Calculated properties

lithium gallium sulfide [P-3m1], (10-10) face, 15.3 Å slab
functional: DFT-PBEsol
surface energy: 0.5 J/m²

ordered W0.8Mo0.2 [C2/m], (100) face, 6.4 Å slab
functional: EAM (force field)
surface energy: 3.1 J/m²

ordered Mg0.2Cd0.6Zn0.2Te [R3m], (11-20) face, 4.5 Å slab
functional: SevenNet-0 (machine-learned potential)
surface energy: 0.1 J/m²

low cristobalite (silicon dioxide), (001) face, 7.0 Å slab
functional: PET-OMAD-S (machine-learned potential)
surface energy: 2.0 J/m²
experiment: SiO2 (phase not stated): mean surface energy 0.287 J/m²

ordered Ta0.5Nb0.5As0.5P0.5 [Imm2], (100) face, 10.1 Å slab
functional: DFT-PBE
surface energy: 2.4 J/m²

cinnabar-type CdTe [P3221], (10-10) surface, 9.3 Å film
functional: DFT-PBEsol
remark: doubtful: it includes the strain energy of another functional's geometry
surface energy: 0.4 J/m²

Co3Ru [P6_3/mmc], (0001) face, 6.0 Å slab
functional: DFT-r2SCAN
remark: doubtful: it includes the strain energy of another functional's geometry
surface energy: 2.2 J/m²

RuB2 [Pmmn], (100) surface, 4.3 Å film
functional: optB88-vdW
remark: doubtful: it includes the strain energy of another functional's geometry
surface energy: 2.9 J/m²

Cu2TlTe2 [I4/mmm], (100) face, 5.9 Å slab
functional: DFT-r2SCAN
surface energy: 0.3 J/m²

ordered Sc0.6Ga0.4N [C2/m], (100) face, 9.0 Å slab
functional: PET-OMAD-S+D3(BJ) (machine-learned potential)
surface energy: 3.3 J/m²

CoFe [P2_1/m], (010) face, 7.9 Å slab
functional: PET-OMat-S (machine-learned potential)
surface energy: 2.3 J/m²

Nb2Cr2CN [P4mm], (110) surface, 4.3 Å film
functional: PET-OMat-S (machine-learned potential)
surface energy: 1.7 J/m²

BaSrZnAs2 [P3m1], (11-20) surface, 8.7 Å film
functional: DFT (LDA)
remark: doubtful: it includes the strain energy of another functional's geometry
surface energy: 0.6 J/m²

RhCuAl4 [I422], (100) face, 6.0 Å slab
functional: DFT-PBE
remark: doubtful
surface energy: 1.6 J/m²

MnFe2Co [P3m1], (11-20) face, 6.1 Å slab
functional: PET-OMat-S (machine-learned potential)
surface energy: 2.7 J/m²

WGeSi [I4mm], (110) surface, 4.6 Å film
functional: DFT-PBE
surface energy: 1.9 J/m²